DFT results

CsMoRbSe4 (No. 11) | r2SCAN+rVV10 | mean Bader basin volume (Cs): 38.1 Å³ | mean Bader basin volume (Rb): 27.7 Å³ | mean Bader basin volume (Mo): 16.4 Å³ | mean Bader basin volume (Se): 39.6 Å³